Relaxed structures from a DFT study of Pt on W's site at the ⟨100⟩ edge dislocation in W (Im-3m)

They can include metastable forms and reference structures, such as a clean host or a free molecule. Learned potentials proposed many of the starting structures, and made any amorphous part.

The defect in the dipole's cell (PtW587), relaxed in PBEsol with the first 378 atoms held:
588
Lattice="33.445 0 0 0.0809 31.2054 2.2307 0 0 8.9226" pbc="T T T"
W 2.45 0.112 2.232
W 15.821 0.064 2.232
W 5.795 0.27 2.232
W 12.425 0.322 2.232
W 9.115 0.389 2.233
W 24.232 1.835 2.231
W 20.968 1.888 2.232
W 27.504 1.912 2.231
W 30.802 2.045 2.232
W 17.658 2.068 2.232
W 0.664 2.185 2.232
W 3.999 2.333 2.232
W 14.274 2.309 2.232
W 7.396 2.539 2.232
W 10.779 2.627 2.232
W 22.636 4.068 2.231
W 25.859 4.076 2.231
W 19.402 4.161 2.232
W 29.096 4.163 2.231
W 16.137 4.323 2.232
W 32.348 4.284 2.231
W 2.171 4.414 2.232
W 12.809 4.541 2.233
W 5.481 4.56 2.232
W 8.957 4.834 2.232
W 21.084 6.326 2.231
W 24.266 6.288 2.231
W 27.449 6.329 2.231
W 17.896 6.437 2.232
W 30.641 6.422 2.231
W 0.392 6.541 2.232
W 14.69 6.59 2.232
W 3.595 6.667 2.232
W 11.393 6.681 2.233
W 6.807 6.814 2.232
W 22.718 8.534 2.231
W 25.854 8.534 2.232
W 19.59 8.608 2.232
W 28.993 8.598 2.231
W 16.487 8.743 2.232
W 32.126 8.707 2.232
W 1.792 8.837 2.232
W 13.454 8.913 2.232
W 4.85 8.987 2.232
W 7.802 9.185 2.233
W 10.563 9.183 2.232
W 21.205 10.814 2.231
W 24.3 10.77 2.231
W 27.401 10.803 2.231
W 18.135 10.932 2.232
W 30.495 10.9 2.231
W 0.12 11.032 2.232
W 15.109 11.109 2.232
W 3.159 11.185 2.232
W 12.132 11.34 2.232
W 6.156 11.366 2.233
W 9.147 11.52 2.232
W 31.969 13.237 2.232
W 1.557 13.392 2.232
W 13.679 13.516 2.232
W 4.576 13.559 2.232
W 7.603 13.698 2.233
W 10.657 13.694 2.232
W 33.437 15.603 2.232
W 3.022 15.76 2.233
W 6.063 15.893 2.233
W 9.124 15.944 2.233
W 12.184 15.875 2.233
W 1.46 17.969 2.232
W 4.512 18.101 2.233
W 7.584 18.179 2.233
W 10.661 18.172 2.233
W 2.935 20.306 2.233
W 6.028 20.403 2.233
W 9.13 20.437 2.233
W 1.303 22.499 2.233
W 4.436 22.608 2.233
W 7.576 22.673 2.232
W 10.712 22.672 2.233
W 2.789 24.784 2.233
W 5.981 24.877 2.233
W 9.164 24.918 2.233
W 1.082 26.922 2.233
W 4.334 27.044 2.233
W 7.571 27.131 2.233
W 10.794 27.138 2.233
W 32.765 29.021 2.232
W 2.628 29.161 2.232
W 5.926 29.295 2.233
W 12.462 29.318 2.232
W 9.198 29.371 2.233
W 30.98 31.095 2.232
W 0.782 0.036 4.463
W 4.119 0.189 4.463
W 14.101 0.205 4.463
W 7.46 0.346 4.463
W 10.766 0.388 4.463
W 25.863 1.861 4.462
W 19.317 1.969 4.462
W 29.15 1.976 4.462
W 32.454 2.115 4.462
W 15.971 2.182 4.463
W 2.324 2.257 4.463
W 5.684 2.424 4.463
W 12.457 2.529 4.462
W 9.075 2.605 4.463
W 21.022 4.102 4.462
W 24.245 4.059 4.462
W 27.475 4.113 4.462
W 17.77 4.238 4.462
W 30.719 4.221 4.462
W 0.532 4.348 4.462
W 14.488 4.428 4.463
W 3.808 4.481 4.462
W 7.179 4.674 4.463
W 10.594 4.912 4.462
W 22.674 6.297 4.462
W 25.855 6.3 4.462
W 19.489 6.374 4.462
W 29.042 6.37 4.462
W 16.29 6.512 4.463
W 32.237 6.48 4.462
W 1.988 6.603 4.462
W 5.187 6.731 4.463
W 13.061 6.655 4.463
W 8.479 6.904 4.462
W 24.284 8.525 4.462
W 21.151 8.563 4.462
W 27.423 8.559 4.462
W 30.56 8.65 4.462
W 18.032 8.67 4.462
W 0.24 8.77 4.463
W 14.951 8.826 4.463
W 3.329 8.908 4.463
W 11.968 9.009 4.462
W 6.335 9.067 4.464
W 9.197 9.36 4.463
W 22.75 10.782 4.462
W 25.85 10.777 4.462
W 28.95 10.845 4.462
W 19.666 10.865 4.462
W 16.614 11.014 4.463
W 32.033 10.962 4.462
W 1.644 11.107 4.463
W 13.614 11.212 4.463
W 4.661 11.273 4.463
W 7.637 11.475 4.463
W 10.658 11.481 4.463
W 30.446 13.166 4.462
W 0.043 13.313 4.463
W 15.179 13.408 4.463
W 3.068 13.475 4.463
W 6.085 13.639 4.463
W 12.176 13.619 4.463
W 9.13 13.722 4.463
W 31.923 15.524 4.463
W 1.507 15.683 4.463
W 4.54 15.831 4.463
W 13.7 15.797 4.463
W 7.59 15.933 4.464
W 10.656 15.926 4.463
W 33.387 17.894 4.463
W 2.984 18.04 4.463
W 12.194 18.133 4.463
W 6.046 18.15 4.464
W 9.123 18.187 4.464
W 1.396 20.244 4.463
W 4.48 20.361 4.463
W 7.579 20.429 4.463
W 10.68 20.424 4.464
W 2.869 22.557 4.463
W 6.007 22.647 4.463
W 9.146 22.681 4.463
W 1.193 24.726 4.463
W 4.387 24.836 4.464
W 7.574 24.906 4.463
W 10.756 24.91 4.463
W 32.898 26.858 4.463
W 2.711 26.986 4.463
W 5.955 27.093 4.463
W 9.185 27.148 4.463
W 12.408 27.104 4.463
W 0.975 29.091 4.463
W 4.28 29.231 4.463
W 14.113 29.237 4.463
W 7.566 29.345 4.463
W 10.829 29.363 4.463
W 29.31 31.017 4.463
W 32.647 31.17 4.463
W 2.45 0.112 6.693
W 15.821 0.064 6.694
W 5.795 0.27 6.694
W 12.425 0.322 6.694
W 9.115 0.389 6.694
W 24.232 1.835 6.693
W 20.968 1.888 6.693
W 27.504 1.912 6.693
W 30.802 2.045 6.693
W 17.658 2.068 6.693
W 0.664 2.185 6.693
W 3.999 2.333 6.693
W 14.274 2.309 6.694
W 7.396 2.539 6.694
W 10.779 2.627 6.694
W 22.636 4.068 6.693
W 25.859 4.076 6.693
W 19.402 4.161 6.693
W 29.096 4.163 6.693
W 16.137 4.323 6.693
W 32.348 4.284 6.693
W 2.171 4.414 6.693
W 12.809 4.541 6.694
W 5.481 4.56 6.694
W 8.957 4.834 6.694
W 21.084 6.326 6.693
W 24.266 6.288 6.693
W 27.449 6.329 6.693
W 17.896 6.437 6.693
W 30.641 6.422 6.693
W 0.392 6.541 6.693
W 14.69 6.59 6.693
W 3.595 6.667 6.693
W 11.393 6.681 6.694
W 6.807 6.814 6.693
W 22.718 8.534 6.693
W 25.854 8.534 6.693
W 19.59 8.608 6.693
W 28.993 8.598 6.693
W 16.487 8.743 6.693
W 32.126 8.707 6.693
W 1.792 8.837 6.693
W 13.454 8.913 6.693
W 4.85 8.987 6.694
W 7.802 9.185 6.694
W 10.563 9.183 6.694
W 21.205 10.814 6.693
W 24.3 10.77 6.692
W 27.401 10.803 6.693
W 18.135 10.932 6.693
W 30.495 10.9 6.693
W 0.12 11.032 6.693
W 15.109 11.109 6.693
W 3.159 11.185 6.693
W 12.132 11.34 6.693
W 6.156 11.366 6.694
W 9.147 11.52 6.694
W 31.969 13.237 6.693
W 1.557 13.392 6.693
W 13.679 13.516 6.694
W 4.576 13.559 6.694
W 7.603 13.698 6.694
W 10.657 13.694 6.694
W 33.437 15.603 6.694
W 3.022 15.76 6.694
W 6.063 15.893 6.694
W 9.124 15.944 6.694
W 12.184 15.875 6.694
W 1.46 17.969 6.694
W 4.512 18.101 6.694
W 7.584 18.179 6.694
W 10.661 18.172 6.694
W 2.935 20.306 6.694
W 6.028 20.403 6.694
W 9.13 20.437 6.694
W 1.303 22.499 6.694
W 4.436 22.608 6.694
W 7.576 22.673 6.694
W 10.712 22.672 6.694
W 2.789 24.784 6.694
W 5.981 24.877 6.694
W 9.164 24.918 6.694
W 1.082 26.922 6.694
W 4.334 27.044 6.694
W 7.571 27.131 6.694
W 10.794 27.138 6.694
W 32.765 29.021 6.693
W 2.628 29.161 6.694
W 5.926 29.295 6.694
W 12.462 29.318 6.694
W 9.198 29.371 6.694
W 30.98 31.095 6.693
W 0.782 0.036 8.924
W 4.119 0.189 8.924
W 14.101 0.205 8.925
W 7.46 0.346 8.925
W 10.766 0.388 8.925
W 25.863 1.861 8.924
W 19.317 1.969 8.924
W 29.15 1.976 8.924
W 32.454 2.115 8.924
W 15.971 2.182 8.924
W 2.324 2.257 8.924
W 5.684 2.424 8.925
W 12.457 2.529 8.924
W 9.075 2.605 8.925
W 21.022 4.102 8.924
W 24.245 4.059 8.924
W 27.475 4.113 8.924
W 17.77 4.238 8.924
W 30.719 4.221 8.924
W 0.532 4.348 8.924
W 14.488 4.428 8.925
W 3.808 4.481 8.924
W 7.179 4.674 8.924
W 10.594 4.912 8.924
W 22.674 6.297 8.924
W 25.855 6.3 8.924
W 19.489 6.374 8.924
W 29.042 6.37 8.923
W 16.29 6.512 8.924
W 32.237 6.48 8.924
W 1.988 6.603 8.924
W 5.187 6.731 8.925
W 13.061 6.655 8.925
W 8.479 6.904 8.924
W 24.284 8.525 8.924
W 21.151 8.563 8.924
W 27.423 8.559 8.924
W 30.56 8.65 8.924
W 18.032 8.67 8.924
W 0.24 8.77 8.924
W 14.951 8.826 8.924
W 3.329 8.908 8.924
W 11.968 9.009 8.924
W 6.335 9.067 8.925
W 9.196 9.36 8.925
W 22.75 10.782 8.924
W 25.85 10.777 8.924
W 28.95 10.845 8.924
W 19.666 10.865 8.924
W 16.614 11.014 8.925
W 32.033 10.962 8.924
W 1.644 11.107 8.925
W 13.614 11.212 8.924
W 4.661 11.273 8.925
W 7.637 11.475 8.925
W 10.658 11.481 8.925
W 30.446 13.166 8.924
W 0.043 13.313 8.925
W 15.179 13.408 8.924
W 3.068 13.475 8.924
W 6.085 13.639 8.925
W 12.176 13.619 8.925
W 9.13 13.722 8.925
W 31.923 15.524 8.924
W 1.507 15.683 8.924
W 4.54 15.831 8.924
W 13.7 15.797 8.924
W 7.59 15.933 8.924
W 10.656 15.926 8.924
W 33.387 17.894 8.923
W 2.984 18.04 8.924
W 12.194 18.133 8.924
W 6.046 18.15 8.924
W 9.123 18.187 8.924
W 1.396 20.244 8.924
W 4.48 20.361 8.924
W 7.579 20.429 8.924
W 10.68 20.424 8.924
W 2.869 22.557 8.924
W 6.007 22.647 8.924
W 9.146 22.681 8.924
W 1.193 24.726 8.924
W 4.387 24.836 8.924
W 7.574 24.906 8.924
W 10.756 24.91 8.924
W 32.898 26.858 8.924
W 2.711 26.986 8.924
W 5.955 27.093 8.924
W 9.185 27.148 8.924
W 12.408 27.104 8.924
W 0.975 29.091 8.924
W 4.28 29.231 8.924
W 14.113 29.237 8.924
W 7.566 29.345 8.924
W 10.829 29.363 8.924
W 29.31 31.017 8.923
W 32.647 31.17 8.924
W 22.77 13.034 2.231
W 25.847 13.028 2.231
W 19.709 13.133 2.232
W 28.917 13.108 2.231
W 16.683 13.306 2.232
W 21.246 15.328 2.231
W 24.308 15.262 2.231
W 27.367 15.316 2.231
W 30.407 15.45 2.232
W 18.22 15.504 2.232
W 15.21 15.704 2.232
W 22.774 17.503 2.231
W 25.823 17.514 2.231
W 19.752 17.689 2.232
W 28.847 17.653 2.232
W 31.869 17.816 2.232
W 16.749 17.903 2.232
W 13.721 18.074 2.232
W 24.257 19.701 2.232
W 21.317 19.86 2.232
W 27.247 19.86 2.231
W 30.258 20.025 2.232
W 18.336 20.105 2.232
W 33.306 20.175 2.232
W 15.301 20.277 2.232
W 12.226 20.393 2.232
W 25.547 22.047 2.231
Pt 22.811 22.154 2.231
W 28.549 22.222 2.232
W 20.034 22.302 2.231
W 31.629 22.369 2.232
W 16.966 22.463 2.231
W 13.845 22.598 2.232
W 26.624 24.388 2.232
W 29.836 24.536 2.232
W 18.748 24.615 2.232
W 22.109 24.616 2.231
W 33.038 24.664 2.232
W 15.537 24.765 2.232
W 12.346 24.88 2.232
W 24.553 26.376 2.232
W 27.958 26.643 2.232
W 20.604 26.681 2.231
W 31.261 26.79 2.232
W 17.293 26.88 2.232
W 14.028 27.043 2.232
W 22.666 28.567 2.231
W 26.051 28.677 2.231
W 19.139 28.902 2.231
W 29.435 28.875 2.232
W 15.77 29.137 2.232
W 24.316 30.815 2.231
W 21.006 30.878 2.232
W 27.638 30.94 2.232
W 17.605 31.144 2.232
W 22.891 26.247 4.435
W 22.601 1.841 4.462
W 24.308 13.019 4.462
W 21.236 13.072 4.462
W 27.384 13.059 4.462
W 18.192 13.211 4.462
W 22.775 15.277 4.462
W 25.841 15.274 4.461
W 19.728 15.406 4.461
W 28.889 15.379 4.462
W 16.714 15.604 4.463
W 24.299 17.487 4.461
W 21.253 17.581 4.463
W 27.338 17.577 4.46
W 30.358 17.735 4.462
W 18.254 17.803 4.461
W 15.24 17.996 4.462
W 22.769 19.705 4.471
W 25.777 19.748 4.461
W 28.757 19.94 4.459
W 19.826 19.998 4.458
W 31.78 20.1 4.462
W 16.821 20.193 4.459
W 13.766 20.341 4.463
W 24.195 21.855 4.468
W 27.067 22.146 4.458
W 21.461 22.198 4.521
W 30.093 22.297 4.463
W 18.49 22.383 4.461
W 33.187 22.435 4.462
W 15.403 22.536 4.463
W 12.28 22.643 4.462
W 24.985 24.296 4.487
W 28.249 24.472 4.461
W 20.388 24.56 4.459
W 31.443 24.601 4.463
W 17.142 24.692 4.46
W 13.941 24.831 4.462
W 26.269 26.534 4.465
W 29.626 26.724 4.462
W 18.932 26.778 4.465
W 15.659 26.967 4.463
W 24.367 28.6 4.46
W 20.977 28.665 4.459
W 27.754 28.786 4.461
W 17.455 29.024 4.464
W 31.107 28.95 4.462
W 22.664 30.812 4.462
W 25.971 30.863 4.463
W 19.331 31 4.463
W 22.77 13.033 6.693
W 25.847 13.028 6.693
W 19.71 13.133 6.693
W 28.918 13.106 6.693
W 16.683 13.304 6.693
W 21.246 15.329 6.693
W 24.307 15.263 6.693
W 27.367 15.318 6.692
W 30.407 15.448 6.693
W 18.219 15.504 6.693
W 15.21 15.702 6.693
W 22.774 17.511 6.693
W 25.826 17.513 6.692
W 19.75 17.686 6.693
W 28.849 17.653 6.693
W 31.869 17.816 6.693
W 16.747 17.902 6.693
W 13.72 18.073 6.693
W 24.282 19.693 6.693
W 27.263 19.847 6.692
W 21.289 19.856 6.693
W 30.264 20.022 6.693
W 18.323 20.095 6.693
W 33.307 20.174 6.693
W 15.298 20.274 6.693
W 12.225 20.392 6.693
W 22.861 21.991 6.693
W 25.628 22.033 6.692
W 28.579 22.218 6.693
W 19.956 22.294 6.693
W 31.637 22.367 6.693
W 16.937 22.462 6.693
W 13.839 22.598 6.694
W 26.634 24.395 6.693
W 22.055 24.528 6.692
W 29.837 24.537 6.693
W 18.74 24.619 6.693
W 33.038 24.664 6.694
W 15.535 24.768 6.693
W 12.346 24.88 6.694
W 24.488 26.38 6.693
W 27.96 26.65 6.693
W 20.633 26.666 6.693
W 31.262 26.792 6.693
W 17.29 26.882 6.693
W 14.027 27.045 6.693
W 22.661 28.566 6.693
W 26.044 28.671 6.693
W 19.153 28.896 6.693
W 29.436 28.875 6.693
W 15.77 29.138 6.693
W 24.315 30.815 6.693
W 21.008 30.877 6.693
W 27.636 30.938 6.693
W 17.609 31.141 6.693
W 22.6 1.841 8.923
W 24.308 13.019 8.924
W 21.236 13.072 8.924
W 27.384 13.059 8.923
W 18.192 13.212 8.924
W 22.775 15.278 8.923
W 25.841 15.274 8.924
W 19.728 15.406 8.925
W 28.889 15.379 8.923
W 16.714 15.604 8.923
W 24.3 17.487 8.924
W 21.253 17.581 8.923
W 27.338 17.577 8.925
W 30.358 17.735 8.924
W 18.254 17.803 8.925
W 15.24 17.996 8.925
W 22.769 19.705 8.915
W 25.777 19.749 8.924
W 28.757 19.94 8.927
W 19.826 19.997 8.928
W 31.78 20.1 8.924
W 16.821 20.193 8.927
W 13.766 20.341 8.924
W 24.195 21.855 8.917
W 27.067 22.146 8.926
W 21.458 22.197 8.866
W 30.093 22.297 8.923
W 18.489 22.383 8.925
W 33.187 22.435 8.925
W 15.402 22.536 8.924
W 12.28 22.643 8.925
W 24.984 24.296 8.901
W 28.249 24.472 8.925
W 20.387 24.56 8.926
W 31.443 24.601 8.924
W 17.142 24.692 8.926
W 13.941 24.832 8.924
W 26.269 26.534 8.921
W 29.626 26.724 8.924
W 18.932 26.779 8.92
W 15.659 26.967 8.924
W 24.367 28.599 8.925
W 20.976 28.665 8.928
W 27.754 28.786 8.924
W 17.454 29.025 8.922
W 31.107 28.95 8.924
W 22.664 30.812 8.923
W 25.972 30.863 8.923
W 19.33 31 8.923
W 22.892 26.247 8.952
